Compound, Symmetry, Theory, Result
VCu3P2, P42/mcm, r²SCAN+rVV10, formation energy -0.26 eV per atom
Ga4O5, "P2_1, No. 4", DFT-r2SCAN, magnetic moment 0.00 μB per atom
Fe3H, "I4/mmm, No. 139", DFT-r2SCAN, shear modulus 59 GPa; Young's modulus 159 GPa
Be4NiO5, "Pmn2_1, No. 31", DFT-r2SCAN, formation energy -2.57 eV per atom
Pb2HfO4(100), "Pbam, No. 55", r²SCAN+rVV10, surface energy 0.58 J/m²
Mg2Ge2Te3, "R-3m, No. 166", optB86b-vdW, formation energy -0.46 eV per atom
Au2RuO5, "Cmmm, No. 65", DFT-r2SCAN, largest atomic moment 0.49 μB; magnetisation 0.00 T; size of the spin polarisation at Fermi level 0.00 %; lead of parallel spins over the best other order -28 meV per magnetic atom
Cs2BaMn4P4, "I4/mmm, No. 139", r²SCAN+rVV10, shear modulus 26 GPa; Young's modulus 62 GPa